Calculated properties

Crystal; Space group; Case; Functional; Remark; E_int of the pair (< 0 for attraction) [eV]
Cd₂Sc₂In₂O₇N; #160; dopants far apart; r2SCAN; doubtful: it includes the strain energy of another functional's geometry; -0.055
Al₂Sn₆Si₁₃Ge₂₁; #1; dopants far apart; AM05; doubtful: it includes the strain energy of another functional's geometry; 0.280
gallium iron selenide Ga₇FeSe₈; #156; closely spaced impurity pair; PBE+D3(BJ); -; -0.269
intermetallic Th₄Al₇Zn; #35; closely spaced impurity pair; PET-OMat-S (machine-learned potential); -; 0.022